Simulation summary

Y2ScTe2 (P4/mbm) by HSE12s → electronic density of states near the Fermi level (within about 0.2 eV) 0.685 states/eV per atom
MnFe2CoNi2 (110) surface (P4mm), 6.9 Å film by HSEsol (remark: doubtful) → electronic density of states near the Fermi level (within about 0.2 eV) 0.321 states/eV per atom
CoCu2Al8 (C2/m), (001) surface, 14.9 Å film by HSEsol → electronic density of states near the Fermi level (within about 0.2 eV) 0.277 states/eV per atom
Ta5S8 (C2/m), two-dimensional crystal, 2 layers by r2SCAN-L (remark: doubtful) → electronic density of states near the Fermi level (within about 0.2 eV) 0.297 states/eV per atom
Ca6NiAs2 (10-10) surface (P-62m), 6.8 Å film by hybrid DFT (HSE06) → electronic density of states near the Fermi level (within about 0.2 eV) 0.489 states/eV per atom
Mg4Rh2PtAu (R-3m) by hybrid DFT (HSE06) → electronic density of states near the Fermi level (within about 0.2 eV) 0.120 states/eV per atom
CoTi2Si2 (100) surface (P4/mbm), 11.8 Å film by MVS → electronic density of states near the Fermi level (within about 0.2 eV) 0.483 states/eV per atom
WCo5 (P-62m) by DFT (PBEsol) → electronic density of states near the Fermi level (within about 0.2 eV) 1.019 states/eV per atom, near-EF spin polarization -20.01 %, largest single-site spin moment (m_max) 0.869 μB
YIrZn (Cmcm) by r2SCAN-L → electronic density of states near the Fermi level (within about 0.2 eV) 0.475 states/eV per atom
Ag3Sn (0001) surface (P6_3/mmc), 7.1 Å film by DFT (PBEsol) (remark: doubtful: the k-mesh, or the interpolation on it, may be too coarse) → electronic density of states near the Fermi level (within about 0.2 eV) 0.328 states/eV per atom
Mg3Ru2PtSn3 (10-10) surface (P-62m), 6.5 Å film by hybrid DFT (HSE06) (remark: doubtful) → electronic density of states near the Fermi level (within about 0.2 eV) 0.462 states/eV per atom
CaMgSb (I4/mmm) by DFT (LDA) → electronic density of states near the Fermi level (within about 0.2 eV) 0.257 states/eV per atom
MnCr2TeO8 (100) surface (Cmmm), 9.5 Å film by DFT (r2SCAN) (remark: not the ground state) → electronic density of states near the Fermi level (within about 0.2 eV) 0.220 states/eV per atom, near-EF spin polarization 100 %, largest single-site spin moment (m_max) 2.811 μB
BaMgAgGa (11-20) surface (R3m), 7.0 Å film by HSE03+SOC → electronic density of states near the Fermi level (within about 0.2 eV) 0.676 states/eV per atom
Rh2CoCu2Al5 (Amm2), (010) surface, 4.2 Å film by DFT (r2SCAN) → electronic density of states near the Fermi level (within about 0.2 eV) 0.459 states/eV per atom, near-EF spin polarization -1.50 %, largest single-site spin moment (m_max) 1.272 μB
WRu3 (100) surface (I4/mmm), 7.6 Å film by DFT (PBEsol) → electronic density of states near the Fermi level (within about 0.2 eV) 1.234 states/eV per atom